Calculated properties

formula; space group; system; method; remark; result
In3Ga5Se5S3; P3m1; at 4 GPa; r2SCAN+D3(BJ); -; lowest zone-center optical phonon frequency (negative if imaginary) 20.33 1/cm
WCoIr; No. 44; -; PET-OMat-S (machine-learned potential); -; lowest zone-center optical phonon frequency (negative if imaginary) 107.7 1/cm
MoIr5; No. 65; at the lattice parameters of CrIr5; r2SCAN meta-GGA; -; lowest zone-center optical phonon frequency (negative if imaginary) 113.5 1/cm
Ga2AlNP2; Imm2; at 2 GPa; r2SCAN meta-GGA; -; "lowest zone-center optical phonon frequency (negative if imaginary) 91.66 1/cm; average κ_L at 300 K 35.30 W m⁻¹ K⁻¹; orientation-averaged phonon thermal conductivity at 300 K for isotopically pure material 36.23 W m⁻¹ K⁻¹"
PbCdSn2Te4; No. 12; -; DFT (PBEsol); -; lowest zone-center optical phonon frequency (negative if imaginary) 40.89 1/cm
Ag3Ga2; No. 164; -; r2SCAN meta-GGA; -; lowest zone-center optical phonon frequency (negative if imaginary) 61.81 1/cm
YCuIn; No. 12; -; MACE-MPA-0 (machine-learned potential); -; lowest zone-center optical phonon frequency (negative if imaginary) 82.74 1/cm
cubic manganese hexafluorozirconate; -; +1% biaxial strain in (001), no Poisson relaxation; HSE06 hybrid DFT; -; lowest zone-center optical phonon frequency (negative if imaginary) 49.59 1/cm
ordered Nb0.4Ta0.6; No. 12; -; SevenNet-0 (machine-learned potential); -; lowest zone-center optical phonon frequency (negative if imaginary) 59.66 1/cm
KBrF2; P63/mmc; on the lattice of RbBrF2; BLYP; doubtful: it relaxed to a cell whose proportions differ from the given one's by over 8%; lowest zone-center optical phonon frequency (negative if imaginary) 23.56 1/cm
ZrRh3; No. 221; at the lattice parameters of TiRh3; HSE06 hybrid DFT; -; lowest zone-center optical phonon frequency (negative if imaginary) 195.8 1/cm
MgCuAl; No. 74; P = 20 GPa; HSE06 hybrid DFT; -; lowest zone-center optical phonon frequency (negative if imaginary) 123.9 1/cm